First-principles data

| crystal | symmetry | system | method | result |
|---|---|---|---|---|
| Ga4InP3Sb2 | Imm2 | - | DFT-HSE06 | longest distance from In to its first shell of neighbours 2.745 Å |
| C10H4Cl2N2S | P-1 | under 1.5 GPa pressure | B1WC | calculated band gap 2.3 eV |